AsS<sub>2</sub>Te (P1), germanium-on-arsenic substitution (site 1 of 2), substituted fraction x = 1/8 by DFT-PBEsol → energy of substitution 0.0 eV
AuGa<sub>4</sub>Pt<sub>3</sub>Sr<sub>2</sub> (C222), aluminum-on-gallium substitution (site 2 of 3), substituted fraction x = 1/12 by DFT (r2SCAN) → energy of substitution -0.3 eV
Al<sub>3</sub>Ga<sub>4</sub>P<sub>7</sub> (R3), germanium-on-phosphorus substitution (site 3 of 3), substituted fraction x = 1/21 by hybrid DFT (HSE06) → energy of substitution 2.4 eV
HfTa4C5 (I4/m), S substituting for C (next to 2 Hf and 4 Ta), 1 in 15 by MS1 (remark: doubtful: it includes the strain energy of another functional's geometry) → energy of substitution 1.3 eV
ordered Cd<sub>0.625</sub>Hg<sub>0.375</sub>S (P3m1), iodine-on-sulfur substitution (site 3 of 8), substituted fraction x = 1/24 by vdW-DF2 → energy of substitution 0.1 eV
PtSbTe (P213), Sn substituting for Pt, 1 in 8 by DFT (r2SCAN) → energy of substitution 1.7 eV
mitrofanovite Pt3Te4 (R-3m), B substituting for Te (site 2 of 2), 1 in 16 by PET-OMAD-S (machine-learned potential) → energy of substitution 1.9 eV
ClHLu, carbon-on-hydrogen substitution in a sheet, substituted fraction x = 1/8 by r2SCAN+rVV10 → energy of substitution 1.7 eV
NiAs-type PtSn, silver-on-tin substitution, substituted fraction x = 1/16 by DFT (r2SCAN) → energy of substitution 1.2 eV
Ba<sub>2</sub>BiO<sub>6</sub>Ta (C2/m), nickel-on-bismuth substitution, substituted fraction x = 1/4 by optPBE-vdW (remark: doubtful: it includes the strain energy of another functional's geometry) → energy of substitution 2.1 eV
Ta2WAlC2 (P3m1), Hf substituting for Ta (site 3 of 4), 1 in 16 by DFT (r2SCAN) (remark: doubtful: the cells may differ in a second way, such as a distortion that only some of them made, so their differences needn't come from the stated change) → energy of substitution -0.8 eV
Ag<sub>2</sub>Ba<sub>2</sub>Se<sub>5</sub>Th (C2/m), strontium-on-barium substitution, substituted fraction x = 1/6 by BEEF-vdW (remark: doubtful: it includes the strain energy of another functional's geometry) → energy of substitution 0.4 eV
Ge<sub>3</sub>Sr<sub>5</sub> (I4/mcm), antimony-on-germanium substitution (9-fold site), substituted fraction x = 1/12 by DFT (r2SCAN) → energy of substitution -1.0 eV
ordered Hg<sub>0.5</sub>Zn<sub>0.5</sub>Te (I-42d), antimony-on-tellurium substitution, substituted fraction x = 1/16 by vdW-DF-cx → energy of substitution 1.0 eV
Au<sub>7</sub>In<sub>3</sub> (P-3c1), palladium-on-gold substitution (next to 7 Au and 3 In), substituted fraction x = 1/42 by DFT-PBEsol (remark: doubtful) → energy of substitution -0.6 eV
Ba5Pt2In (Fmmm), Zn substituting for In, 1 in 4 by DFT-PBEsol → energy of substitution 0.8 eV
Cu2ZnSnS4 (I-4), Y substituting for Sn, 1 in 4 by OFR2 (remark: doubtful: it includes the strain energy of another functional's geometry) → energy of substitution -3.0 eV
As<sub>4</sub>BGaIn<sub>2</sub> (Pmm2), sulfur-on-arsenic substitution (next to 2 B), substituted fraction x = 1/16 by DFT-PBEsol → energy of substitution -0.7 eV
GeSi<sub>5</sub>Sn<sub>6</sub> (Pm), aluminum-on-silicon substitution (site 3 of 5), substituted fraction x = 1/10 by DFT (LDA) (remark: doubtful: it includes the strain energy of another functional's geometry) → energy of substitution 0.1 eV
cupric molybdate-III, ruthenium-on-molybdenum substitution, substituted fraction x = 1/4 by DFT (r2SCAN) (remark: not the ground state; doubtful) → energy of substitution 5.0 eV
ordered Ga<sub>0.75</sub>Al<sub>0.25</sub>N (R3m), sulfur-on-nitrogen substitution (site 4 of 4), substituted fraction x = 1/16 by SevenNet-0 (machine-learned potential) → energy of substitution 2.0 eV
Mo3Co3Al2 (R32), Si substituting for Al, 1 in 8 by DFT (r2SCAN) → energy of substitution 0.1 eV
Ta3Ru (Pm-3n), Pd substituting for Ru, 1 in 8 by DFT (r2SCAN) → energy of substitution 0.3 eV
AgCu<sub>7</sub> (Fmmm), gold-on-silver substitution, substituted fraction x = 1/4 by DFT (r2SCAN) → energy of substitution -0.5 eV
As<sub>2</sub>Ga<sub>4</sub>InSb<sub>3</sub> (Cm), phosphorus-on-antimony substitution (next to 4 Ga), substituted fraction x = 1/9 by SOGGA (remark: doubtful: it includes the strain energy of another functional's geometry) → energy of substitution -0.3 eV
ordered GaP<sub>0.5</sub>Sb<sub>0.5</sub> (P1), aluminum-on-gallium substitution (site 4 of 6), substituted fraction x = 1/12 by hybrid DFT (HSE06) (remark: doubtful: it includes the strain energy of another functional's geometry) → energy of substitution -0.2 eV
AgLa<sub>2</sub>Mg<sub>4</sub>Rh (Amm2), potassium-on-lanthanum substitution (13-fold site), substituted fraction x = 1/8 by DFT (r2SCAN) → energy of substitution 1.5 eV
Ir<sub>4</sub>SiZn<sub>3</sub> (I4/mmm), copper-on-zinc substitution (14-fold site), substituted fraction x = 1/12 by SOGGA (remark: doubtful: it includes the strain energy of another functional's geometry) → energy of substitution 0.9 eV
As<sub>2</sub>Ba (Pc), phosphorus-on-arsenic substitution (site 4 of 6), substituted fraction x = 1/24 by SevenNet-l3i5 (machine-learned potential) → energy of substitution -0.1 eV
HfN (P63/mmc), C substituting for N, 1 in 24 by DFT-PBEsol → energy of substitution 1.9 eV
AlAsGa<sub>2</sub>Sb<sub>2</sub> (Pm), magnesium-on-gallium substitution (site 1 of 4), substituted fraction x = 1/8 by BEEF-vdW (remark: doubtful: it includes the strain energy of another functional's geometry) → energy of substitution 0.5 eV
gadolinium orthotantalate (GdTaO<sub>4</sub>) (P2/c), chromium-on-tantalum substitution, substituted fraction x = 1/4 by DFT (r2SCAN) (remark: doubtful: it includes the strain energy of another functional's geometry) → energy of substitution 5.4 eV